Simulation summary

GAM predicts that Ca2ZrSnP2N2 [P2/m] (remark: doubtful: the cell and its end members may not have kept one structure) has a formation energy referenced to the P2/m phases of Ca2ZrSnN4 and Ca2ZrSnP4 of 244.5 meV per atom.